Computed values

At the r2SCAN on HSE06 geometries level, the Ca_Ga–Cd_Ga pair in wurtzite GaN (charge +1, spin 3/2, about C1 symmetry, nucleus: N with 3 Ga at 1.96 to 1.98 Å and 1 Ca at 2.26 Å, with the most spin) (remark: a state with opposed spins is lower; the ground state is unsure; in a test radical the isotropic part was over 25% off the all-electron value) shows an a_iso(¹⁴N) of 13.5 MHz and a ¹⁴N anisotropic hyperfine constant b (A∥ = a + 2b) of 9.64 MHz.
According to HSE06, the Ca_Al–Mg_Al pair in wurtzite AlN (charge +1, spin 3/2, about Cs symmetry, nucleus: N with 2 Al at 1.86 to 1.87 Å, 1 Mg at 2.11 Å and 1 Ca at 2.20 Å, with the most spin) (remark: a state with opposed spins is lower; the ground state is unsure) has an a_iso(¹⁴N) of 6.25 MHz, a ¹⁴N anisotropic hyperfine constant b (A∥ = a + 2b) of 11.8 MHz, a ¹⁴N quadrupole coupling constant e²qQ/h of 5.83 MHz, a η of 0.20, a Voronoi spin population of the atom of 0.771 electrons and a site-projected net spin of s character (PAW sphere) of 0.017 electrons.
At the DD-PBE0 on HSE06 geometries level, the Be_B–Be_B pair in BN (F-43m, #216) (charge -1, spin 1/2, about C2v symmetry, nucleus: N with 3 B at 1.53 to 1.55 Å and 1 Be at 1.68 Å, 2.6 Å from the atom with the most spin, mean of 2 alike) shows an a_iso(¹⁴N) of 9.32 MHz, a ¹⁴N anisotropic hyperfine constant b (A∥ = a + 2b) of 6.58 MHz, a ¹⁴N quadrupole coupling constant e²qQ/h of -1.13 MHz and a Voronoi spin population of the atom of 0.108 electrons.
At the PBEsol on HSE06 geometries level, Bi on Si's site in Si2N2O (Cmc21) (charge -2, spin 1/2, about C1 symmetry, nucleus: N with 2 Si at 1.67 to 1.68 Å and 1 Bi at 2.24 Å, 2.24 Å from the atom with the most spin) (remark: this charge is never the stable one) shows an a_iso(¹⁴N) of 8.98 MHz, a ¹⁴N anisotropic hyperfine constant b (A∥ = a + 2b) of 1.61 MHz, a ¹⁴N quadrupole coupling constant e²qQ/h of -2.13 MHz and a Voronoi spin population of the atom of 0.042 electrons.
At the r2SCAN on HSE06 geometries level, Cd on Si's site in beta-Si3N4 (P63/m) (charge 0, spin 1, about Cs symmetry, nucleus: N with 2 Si at 1.71 Å and 1 Cd at 2.13 Å, 3.22 Å from the atom with the most spin) (remark: in a test radical the isotropic part was over 25% off the all-electron value) shows an a_iso(¹⁴N) of 16.5 MHz and a ¹⁴N anisotropic hyperfine constant b (A∥ = a + 2b) of 13.5 MHz.
According to PBEsol on HSE06 geometries, Hf on Al's site next to N on O's site in theta-Al2O3 (C2/m) (charge -1, spin 1/2, on the Al site with 6 O at a mean 1.93 Å and the O site with 4 Al at a mean 1.93 Å, about Cs symmetry, nucleus: N with 3 Al at 1.80 to 1.95 Å and 1 Hf at 2.02 Å, part of the defect, 2.02 Å from the atom with the most spin) has an a_iso(¹⁴N) of 1.89 MHz, a ¹⁴N anisotropic hyperfine constant b (A∥ = a + 2b) of 0.25 MHz, a ¹⁴N quadrupole coupling constant e²qQ/h of -1.39 MHz and a Voronoi spin population of the atom of 0.001 electrons.
At the HSE06 level, Mg on In's site next to N on O's site in bixbyite In2O3 (Ia-3) (charge +2, spin 1, on the In site with 6 O at a mean 2.19 Å, about C1 symmetry, nucleus: N with 1 O at 1.26 Å, 1 Mg at 2.33 Å and 2 In at 2.51 to 2.55 Å, part of the defect and with the most spin) shows an a_iso(¹⁴N) of 19.4 MHz, a ¹⁴N anisotropic hyperfine constant b (A∥ = a + 2b) of -17.5 MHz, a ¹⁴N quadrupole coupling constant e²qQ/h of 1.88 MHz, a η of 0.24, a Voronoi spin population of the atom of 1.243 electrons and a site-projected net spin of s character (PAW sphere) of 0.029 electrons.
According to HSE06, the N_P–Si_Ga pair in zinc-blende GaP (F-43m, #216) (charge 0, spin 1/2, about Cs symmetry, nucleus: N with 1 Si at 1.83 Å and 3 Ga at 2.12 to 2.14 Å, part of the defect, 1.83 Å from the atom with the most spin) (remark: probably depends on the cell's size) has an a_iso(¹⁴N) of 217 MHz, a ¹⁴N anisotropic hyperfine constant b (A∥ = a + 2b) of 0.33 MHz, a ¹⁴N quadrupole coupling constant e²qQ/h of 0.58 MHz, a η of 0.25, a Voronoi spin population of the atom of 0.081 electrons and a site-projected net spin of s character (PAW sphere) of 0.064 electrons.
According to DD-PBE0 on HSE06 geometries, the N_O–Y_Ti pair in anatase TiO2 (I41/amd, #141) (charge +1, spin 1/2, about Cs symmetry, nucleus: N with 1 O at 1.34 Å, 2 Ti at 1.98 to 2.13 Å and 1 Y at 2.42 Å, part of the defect and with the most spin) has an a_iso(¹⁴N) of 20.9 MHz, a ¹⁴N anisotropic hyperfine constant b (A∥ = a + 2b) of 34.4 MHz and a Voronoi spin population of the atom of 0.660 electrons.
At the DD-PBE0 on HSE06 geometries level, N on O's site next to Y on Zr's site in monoclinic ZrO2 (P21/c) (charge +3, spin 1/2, on the O site with 3 Zr at a mean 2.09 Å, about C1 symmetry, nucleus: N with 2 O at 1.34 to 1.36 Å and 2 Zr at 2.42 to 2.62 Å, part of the defect and with the most spin) shows an a_iso(¹⁴N) of 37.9 MHz, a ¹⁴N anisotropic hyperfine constant b (A∥ = a + 2b) of 39.5 MHz, a ¹⁴N quadrupole coupling constant e²qQ/h of 4.94 MHz and a Voronoi spin population of the atom of 0.636 electrons.